DFT results

| compound | symmetry | case | method | remark | result | lab value |
|---|---|---|---|---|---|---|
| rhombohedral TaNbVC<sub>2</sub> | R3m | +2.25% uniaxial strain along [0001], other dimensions held | r²SCAN | - | density of states N(E) averaged over approximately E<sub>F</sub> ± 0.2 eV 0.393 states/eV per atom; strain energy 8.634 meV/atom; longitudinal stress in uniaxial tension (+) or compression (−) 10.04 GPa | - |
| orthorhombic Ni<sub>3</sub>Au<sub>3</sub>InSn | Pmm2 | - | r²SCAN | - | E<sub>f</sub> 0.18 eV per atom | - |
| orthorhombic Hg<sub>5</sub>S<sub>2</sub>Se<sub>2</sub>Te | Imm2 | - | GGA-PBEsol | - | longest Hg bond length in the first coordination shell 2.787 Å | - |
| platinum diselenide (PtSe<sub>2</sub>) | - | nanosheet | GGA-PBEsol | - | computed band gap E<sub>g</sub> 1.39 eV | - |
| trigonal ZrSiC<sub>2</sub> | P3m1 | - | GGA-PBEsol | doubtful: the cell is unstable against strain in DFT | elastic tensor component C<sub>11</sub> 277.9 GPa; elastic tensor component C<sub>12</sub> 102.0 GPa; elastic tensor component C<sub>13</sub> 105.2 GPa; elastic tensor component C<sub>33</sub> 331.9 GPa; elastic tensor component C<sub>44</sub> -31.73 GPa | - |
| trigonal ferrous iodide (FeI<sub>2</sub>) | P-3m1 | -1.5% biaxial strain in the (0001) plane | rev-vdW-DF2 | - | volume per atom 29.4 Å³/atom | - |
| trigonal MgZnO<sub>2</sub> | P3m1 | +1.6% biaxial strain in the (0001) plane | HSE06@PBE | - | computed band gap E<sub>g</sub> 3.43 eV | Mg0.5Zn0.5O (alloy): band gap 4.5 eV (film) |
| orthorhombic Au<sub>7</sub>Ag | Pmmm | +1.5% uniaxial strain along [001] | PBE+D3(BJ)+SOC | - | Fermi-level density of states 0.334 states/eV per atom | - |
| cubic PbTiS<sub>3</sub> | Pm-3m | at 3 GPa | revPBE | - | computed band gap E<sub>g</sub> 0.00 eV | - |
| orthorhombic Hf<sub>4</sub>CN<sub>2</sub> | Cmme | +1.6% biaxial strain in the (001) plane | SevenNet-0 (machine-learned potential) | - | strain energy 6.504 meV/atom; mean biaxial stress (tension positive) 4.616 GPa | - |
| cubic Li<sub>2</sub>CdPb | Fm-3m | on the lattice of Li2MgPb | revPBE | - | minimum optical phonon frequency ω<sub>min</sub> at the Γ point (imaginary modes negative) 67.54 cm^-1 | - |
| rutile niobium dioxide | - | - | r²SCAN | - | density of states N(E) averaged over approximately E<sub>F</sub> ± 0.2 eV 0.456 states/eV per atom | - |
| orthorhombic TaV<sub>3</sub>O<sub>8</sub> | Amm2 | +0.5% uniaxial strain along [010] | GGA-PBEsol | - | length of lattice vector a 5.911 Å; lattice parameter b 5.750 Å; c 8.472 Å; crystal density 5.326 g/cm³; mean distance to the closest neighbouring atom 1.819 Å; min. V–1NN distance 1.680 Å | - |
| trigonal VSn<sub>2</sub>S<sub>6</sub> | P-3m1 | -3% uniaxial strain along [11-20] | LDA | - | net magnetic moment μ 0.11 μB/atom | - |
| In4AlP4As | Cm | - | PBE+D3 | - | computed band gap E<sub>g</sub> 0.55 eV | - |
| tetragonal SrAlS<sub>2</sub>F | P4/mmm | - | PET-MAD-S 1.6 (machine-learned potential) | - | E<sub>f</sub> -2.37 eV per atom | - |